DFT results

Q: What does optB88-vdW//rev-vdW-DF2 give for Si<sub>2</sub>Cl<sub>6</sub> on Si-terminated NbSi<sub>2</sub>(10-12) with 3.9 preadsorbed Si atoms per nm² (periodic surface cell of 1.53 square nanometres) (remark: the same calculation in rev-vdW-DF2 missed its lab check on clean surfaces; the search may have missed a lower arrangement of the layer)?
A: The adsorption energy E<sub>ads</sub> (negative = bound) is -0.75 eV and the adsorption energy relative to that on the clean surface (positive = destabilized) is -0.08 eV.

Q: What does LC-ωPBE-D3(BJ)/SMD//B3LYP-D4 give for Si-O scission by HF(aq) + H<sub>3</sub>O⁺(aq) in SiF<sub>3</sub>-OAl(OH)<sub>2</sub>(H<sub>2</sub>O) (Al silicate cluster) (1 M pre-complexed etchant, +3 explicit H2O, associative route) (remark: this method missed its lab check; the change with temperature is unreliable; the metal has fewer neighbors than in many solids, so may react far more easily than its film; the metal may hold too few waters; forms with a further bridge, which can be much lower, were left out)?
A: The log10(k<sub>Eyring</sub>/s⁻¹) per bond at 80 °C with 1 mol/L pre-associated etchant is 5.4.

Q: What does LAK on r²SCAN geometries give for an O atom (bonded to 1 In and 3 Zn; 3.82 Å from the defect) at an O vacancy holding one H (charge -1; as H on metal; the missing O was bonded to 2 In and 2 Zn; nearest metals Zn at 1.8 Å, In at 1.9 Å, In at 1.9 Å, Zn at 2.5 Å and Zn at 3.1 Å) in a-InGaZnO (In:Ga:Zn = 5:1:6) (remark: such values missed their lab check; a learned potential made the glass; the structure isn't a minimum in HSE06; metals trap two of the electrons, and in HSE06 such forms are almost never as stable as charge +1; the sign means little, as η is near 1)?
A: The ¹⁷O quadrupolar coupling constant C_Q is -0.90 MHz.

Q: What does r²SCAN ΔSCF give for a Zn atom (neighbours O at 1.82, 1.88 and 1.94 Å; nearest metal Ga at 2.72 Å; 3.38 Å from the defect) at an O vacancy (charge +2; the missing O was bonded to 1 In, 1 Ga and 2 Zn; nearest metals Ga at 2.5 Å, In at 2.6 Å, Zn at 2.6 Å, Zn at 3.4 Å and Ga at 3.5 Å) in a-InGaZnO (In:Ga:Zn = 1:2:1) (remark: not checked against measurements; a learned potential made the glass; without the cell's charged background, about 0.2 eV higher per unit of positive charge)?
A: The E<sub>B</sub>(Zn 2p) − ⟨E<sub>B</sub>(Zn 2p, defect-free film)⟩ is 1.10 eV.

Q: What does r²SCAN+rVV10 give for a freestanding (111)-oriented nonpolar Pbcn HfO<sub>2</sub> thin film with a thickness of 5 cation layers (hkl in the 4.9 × 5.7 × 5.2 Å cell setting, 4 H<sub>2</sub>O/48 Å² adsorbed on each face) (remark: this method missed its lab check; the bare film is only metastable)?
A: The average adsorption energy E<sub>ads</sub> per H<sub>2</sub>O molecule, referenced to the clean slab (negative if favourable) is -1.510 eV.

Task: estimate the PBEsol ΔSCF on r²SCAN+rVV10 geometries result for an O atom (bonded to C) of intact adsorbed CO on clean β-Si<sub>3</sub>N<sub>4</sub>(10-10) surface (adsorbed at an areal density of 0.76/nm²) (remark: its lab check passed, but had no case like this; a bond of the surface opens; less sure, as electrons probably drifted into a level that the hole pulls down).
Answer: O 1s binding energy (referenced to the vacuum level of the adsorbate-free surface, calibrated to one measured line) 537.09 eV

Q: What does r2SCAN meta-GGA give for a Zn atom (bonded to 5 O; 3.73 Å from the defect) at an O vacancy (charge 0; the missing O was bonded to 2 Ga and 1 Zn; nearest metals Ga at 1.3 Å, Ga at 1.5 Å, Zn at 2.6 Å, Zn at 3.1 Å and Zn at 3.1 Å) in amorphous oxide of Ga and Zn in the atomic ratio 1:5 (remark: not checked against measurements; a learned potential made the glass; with the core hole its sign may differ)?
A: The initial-state ΔBE(Zn 1s) vs. the Zn mean in the defect-free film is -0.20 eV and the initial-state chemical shift of the Zn 1s XPS binding energy from the same atom's defect-free value is -0.01 eV.

Q: What does HSE06 hybrid DFT give for a substitutional gallium impurity at the aluminum site adjacent to a substitutional zirconium impurity at the aluminum site in wurtzite aluminum nitride (charge 0, spin 1/2, about Cs symmetry, nucleus: N with 3 Al at 1.85 to 1.87 Å and 1 Zr at 2.14 Å, 2.14 Å from the atom with the most spin)?
A: The ¹⁴N principal hyperfine coupling constant (smallest in magnitude) is -2.21 MHz, the ¹⁴N A-tensor eigenvalue of intermediate magnitude is -2.41 MHz, the largest-magnitude principal value of the ¹⁴N hyperfine tensor is 3.60 MHz and the core polarisation term of the ¹⁴N isotropic HFCC is -1.00 MHz.

Task: estimate the r2SCAN meta-GGA result for a substitutional zinc impurity at the indium site adjacent to a vacant indium site in bixbyite indium(III) oxide (first In site 6-coordinate by O, mean 2.18 Å, second In site 6-coordinate by O, mean 2.19 Å, spin-only moments 4 μB (charge +2) and 3 μB (charge +1)) (remark: the same atoms are lower as another defect; the spin is unsure; one charge would lose its carrier to a band; from an extrapolated curve; such values missed their lab check).
Answer: Franck–Condon shift d<sub>FC</sub> in charge state +2, from the geometry of charge state +1 0.31 eV and Huang–Rhys factor in charge state +2, starting from the geometry of charge state +1 7.7

Q: What does r2SCAN meta-GGA give for near-interfacial V_O in an amorphous ZrO<sub>2</sub>/SiO<sub>2</sub> bilayer, both layers amorphous (z = 1.2 Å into amorphous ZrO<sub>2</sub>, with z = 0 at interface 1) (remark: one site in one model; the glass itself may hold the carrier; the defect moves or rebonds away from this site; a lower structure may be missing; the same calculation in HSE06 missed its lab check)?
A: The E(+2/0) − E<sub>V</sub>, with E<sub>V</sub> of amorphous ZrO<sub>2</sub> is 3.70 eV.

Task: estimate the r2SCAN meta-GGA result for a NH-decorated O vacancy near the interface of orthorhombic Hf<sub>0.5</sub>Zr<sub>0.5</sub>O<sub>2</sub>(100) on an amorphous Al<sub>2</sub>O<sub>3</sub> layer (z = 0.7 Å into amorphous Al<sub>2</sub>O<sub>3</sub>, with z = 0 at interface 1) (remark: one site in one model; not checked against measurements).
Answer: dissociation energy into the defect plus a free NH radical (positive if bound), charge +1 conserved 3.73 eV, dissociation energy into the defect plus a free NH radical (positive if bound), charge 0 conserved 6.43 eV and binding energy (positive if bound) relative to a free NH radical (Fermi level at the CBM of orthorhombic Hf0.5Zr0.5O2) 6.43 eV

Q: What does HISS give for a V_N–2F complex near the interface of Si<sub>3</sub>N<sub>4</sub> on the polar GaN faces (Ga-face GaN(0001)/Si<sub>3</sub>N<sub>4</sub>, interface no. 1, 1.4 Å on the GaN side) (remark: one site in one model; a metastable level in HSE06; the defect moves or rebonds away from this site; the same calculation in HSE06 missed its lab check)?
A: The thermodynamic charge-state transition energy (+1/0) from the valence band top of GaN is 3.86 eV and the thermodynamic charge-state transition energy (0/-1) from the valence band top of GaN is 3.28 eV.

Task: estimate the rev-vdW-DF2//r²SCAN+rVV10 result for the ligand transfer F* + BCl3 → Cl* + BFCl2, which hands Cl to a top Al atom (originally bonded to 6 F) on α-AlF<sub>3</sub>(01-12) at its sixfold-coordinated site (in-plane supercell area: 1.92 nm2) (remark: r2SCAN+rVV10 missed its lab check on barriers; a lower path may exist; a more strongly bound state lies off this path).
Answer: overall barrier including desorption (largest rise from any state to a later one) 0.78 eV

Q: What does r²SCAN+rVV10 give for a bilayer of GaSe-type Ga2SeTe (Te-Ga-Ga-Se from the bottom) on ZrSe2 with its upper layer shifted 5/12 of the cell's long diagonal from AbC CbbC stacking (letters read from the bottom, capitals for anions, all layers strained to one lattice, AbC AccA stacking at 1/3) (remark: not checked against measurements; rough, as the gap is nearly or fully closed)?
A: The energy relative to AbC AccA stacking is 11.19 meV per unit cell, the vertical distance between the nearest atomic planes of adjacent layers is 3.382 Å and the out-of-plane potential difference (top minus bottom, in vacuum) is -209.9 mV.

Task: estimate the r²SCAN+rVV10 with HSE06 band edges result for Se on Te's site in Bi3SbTe6 (R-3m) (an ordered alloy, on the 3a site with 6 Bi neighbours at a mean 3.26 Å, in the growth that favours it most, with chemical potentials relative to the elements of -0.37 eV for Se and 0 eV for Te) (remark: the defect may not keep this charge in a larger cell; not checked against measurements).
Answer: energy of formation for net charge -2 with the electron chemical potential at the VBM 2.24 eV

Task: estimate the HSE06 hybrid DFT result for a substitutional iron impurity at the gallium site in CuAu-I ordered InGaAs<sub>2</sub> (atomically ordered alloy, global-minimum geometry for each charge state q) (remark: not checked against measurements).
Answer: (0/-) acceptor level above the valence band 0.21 eV, d(E<sub>T</sub> − E<sub>V</sub>)/dp, 0/-1 level 9 meV/GPa and d[E<sub>C</sub> − ε(0/-1)]/dP 95 meV/GPa

Q: What does rev-vdW-DF2 give for the band of the antisymmetric N-C stretch of CH3 bonded to N (the higher in wavenumber of 2 such; 2 modes per cell) at the reacting site after the step O-H* + HfCp(NMe2)3 → O-Hf(NMe2)3* + CpH on α-cristobalite SiO<sub>2</sub>(101) surface with 4.9 single silanol groups per nm² (slab model with a cell area of 1.6 nm²) (remark: the product may have lower forms)?
A: The average length of the stretching bonds is 1.454 Å.

Q: What does PBEsol ΔSCF on r²SCAN+rVV10 geometries give for an N atom (in C2H6N; bonded to 2 C, and to 2 W of the surface) of reacted Ta(NMe2)5 (split into C8H24N4Ta (on W) and C2H6N (on W)) on clean W(110) (adsorbed at an areal density of 0.88/nm²) (remark: not checked against measurements; other products may be lower)?
A: The core-level N 1s binding-energy shift (relative to N bonded to 2 C and Ta in gaseous Ta(NMe2)5, a mean over 5 such atoms, after adding the adsorbate-free surface's work function) is 0.99 eV.

Q: What does r²SCAN+rVV10 give for non-polar orthorhombic (Pbcn) HfO2 with Sc on 6.25% of the cation sites and Mo on 3.12% of the cation sites (stress-free, one quasi-random Hf29Sc2MoO64 cell) (remark: not checked against measurements)?
A: The min(a<sub>pc</sub>, b<sub>pc</sub>, c<sub>pc</sub>) is 4.891 Å, the middle pseudocubic lattice parameter is 5.196 Å and the longest pseudocubic lattice constant is 5.710 Å.

Task: estimate the r²SCAN+rVV10 result for the band of the bend of OH bonded to Ga and In (mixed with the W-F stretch of F bonded to W; the 4th highest in wavenumber of 4 such; one mode per cell) at the reacting site after the step O-H* + O-WF5* → (O)2WF4* + HF (earlier: WF6 binds at O-H and loses F as HF) on amorphous InGaZnO4 with 6.9 OH per nm² (1.2 nm² cell) (remark: one small patch, and a learned potential made the glass; the product may have lower forms).
Answer: relative contribution of the named vibration to the band 61 %

Q: What does r²SCAN with a full core hole give for an O atom (neighbours Ga at 1.88 Å (which has 5 O), Ga at 1.88 Å (4 O), Ga at 2.06 Å (5 O)) in amorphous In-Ga oxide (In:Ga = 1:5) (defect-free, quenched sample 5, 1 eV broadening, energy scale calibrated to ZnO's measured peak) (remark: such values missed their lab check; a learned potential made the glass)?
A: The O K-edge absorption onset at a cross section of 0.25 Mb is 532.65 eV, the intensity-weighted mean energy of the O K-edge absorption (528–548 eV) is 539.10 eV, the location of the 1st of 3 maxima in the O K-edge absorption cross-section is 534.2 eV, the absorption peak position E<sub>peak</sub> at the O K edge (peak 2 of 3) is 540.6 eV and the O K-edge XANES peak position (peak 3 of 3) is 544.8 eV.

Q: What does rev-vdW-DF2 give for SiHSiH adsorbed on Ir(100) (remark: some starts fell apart, so it may be short-lived)?
A: The Bader charge on the adsorbate (net) is 1.36 e, the work-function difference between the surface with and without the adsorbate, one adsorbate per 1.19 nm² is -0.37 eV and the highest-frequency harmonic mode of the adsorbate is 2105 cm^-1.

Q: What does r2SCAN meta-GGA give for copper on the gallium site near the interface of a-Al<sub>2</sub>O<sub>3</sub> on a-InGa<sub>3</sub>Zn<sub>2</sub>O<sub>8</sub> (site in the amorphous InGa<sub>3</sub>Zn<sub>2</sub>O<sub>8</sub> film, 0.4 Å off interface 1, CN = 4 (O)) (remark: one site in one model; a metastable level in HSE06; the glass itself may hold the carrier)?
A: The E(0/-1) − E<sub>V</sub>, with E<sub>V</sub> of amorphous InGa<sub>3</sub>Zn<sub>2</sub>O<sub>8</sub> is 0.97 eV.

Q: What does HSE06 (partly with r²SCAN force constants) + T-matrix and Boltzmann transport give for Si on Zr's site in monoclinic ZrO2 (P21/c) (neutral, Si relaxed off the site, 1e20 defects/cm³, 300 K, relaxation-time approximation) (remark: the same calculation in r2SCAN missed its lab check; the host's anharmonic force constants fit less well than usual)?
A: The vibrational frequency below which modes carry 50% of the phonon heat flux is 2.6 THz and the phonon mean free path at 50% cumulative thermal conductivity is 23 nm.

Q: What does r²SCAN ΔSCF on r²SCAN+rVV10 geometries give for a Hf atom (bonded to O and 11 C, and to O of the surface) of intact adsorbed Hf(MeCp)2Me(OMe) on Ru(0001)-(2×2) with 0.25 ML of O in hcp sites (adsorbed at an areal density of 0.57/nm²) (remark: not checked against measurements; at best metastable, as a reacted form is lower; less sure for a transition metal in a compound)?
A: The core-level Hf 4f7/2 binding-energy shift (relative to Hf bonded to O and 11 C in gaseous Hf(MeCp)2Me(OMe), after adding the adsorbate-free surface's work function) is 0.27 eV, the initial-state part of the Hf 4f7/2 shift (relative to Hf bonded to O and 11 C in gaseous Hf(MeCp)2Me(OMe), after adding the adsorbate-free surface's work function) is 2.05 eV and the final-state (screening) part of the Hf 4f7/2 shift (relative to Hf bonded to O and 11 C in gaseous Hf(MeCp)2Me(OMe), after adding the adsorbate-free surface's work function) is -1.78 eV.

Q: What does B2GP-PLYP-D3(BJ)//ωB97X-D3(BJ) give for the gas-phase dissociative ionization e⁻ + AlCl2(iPr-amd) → AlCl(iPr-amd)⁺ + Cl + 2 e⁻ (iPr-amd: N,N'-diisopropylacetamidinato) (remark: not checked against measurements)?
A: The 0 K thermochemical threshold energy is 10.69 eV.

Q: What does DD-r²SCAN give for a substitutional platinum impurity at the gallium site in cubic gallium arsenide (global-minimum configuration found for each charge state) (remark: the spin is unsure)?
A: The lowest principal value of the elastic dipole tensor for q = +1, E<sub>F</sub> = E<sub>VBM</sub> (positive = expansive) is -3.5 eV, the intermediate principal component of the defect elastic dipole in charge state +1, Fermi energy at the valence-band maximum, positive for a defect that expands the host is -3.5 eV and the largest principal value of the elastic dipole tensor in charge state +1 with the Fermi level at the VBM (positive for lattice expansion) is 6.4 eV.

Task: estimate the RPBE result for a single Ta adatom on Cu(110) with both in-plane lattice constants reduced by 1.5% (remark: the same calculation in r2SCAN+rVV10 missed its lab check on metal adatoms; the adatom is metastable, as it's lower once it enters or rearranges the surface; the adatom is partly embedded, or the surface buckles under it).
Answer: adatom adsorption energy E<sub>ads</sub> (gas-phase atom as zero, negative if bound) -4.678 eV

Q: What does rev-vdW-DF2 give for the reaction HI* + O* → OH* + I* on Al/Cu-terminated η2-CuAl(001) (axes b < c < a) (remark: not checked against measurements)?
A: The reaction energy relative to isolated adsorbed species, without coadsorbate interactions is -1.68 eV.

Task: estimate the HSE06 ΔSCF result for a Si atom (bonded to 3 O at 1.61 to 1.64 Å and 1 Si at 2.39 Å; 1.2 Å from the defect's centre; 3.3 Å into the amorphous SiO2 from the interface) at an O vacancy (charge 0; 2.7 Å into the amorphous SiO2 from the interface) in a stack of SiO<sub>2</sub>-covered Si(001) strained by 1.5% in biaxial compression (remark: atoms' shifts narrowly missed their lab check; one small model of the interface; the frozen core made Si's shifts 12% too large in test molecules).
Answer: Si 2p BE shift vs. the same atom without the defect -0.69 eV

Task: estimate the r²SCAN on HSE06 geometries result for Al on Hf's site next to Ta on Hf's site in HfZrO4 (Pc) (polar orthorhombic phase, Hf and Zr in alternate (001) planes, charge -1, spin 1/2, about C1 symmetry, nucleus: Al with 6 O at 1.89 to 2.12 Å, part of the defect, 3.75 Å from the atom with the most spin).
Answer: ²⁷Al quadrupolar coupling constant 2.45 MHz and spin density integrated over the atom's Voronoi cell 0.000 electrons

Task: estimate the r2SCAN meta-GGA result for Ga at the Σ13 symmetric tilt grain boundary of bcc Mo with boundary plane (431) and tilt axis [-111] (one segregated atom for every 1.01 nm² of boundary) (remark: this method missed its lab check).
Answer: min E<sub>seg</sub> vs. substitutional solute in bulk Mo (E<sub>seg</sub> < 0: segregation favored) -0.45 eV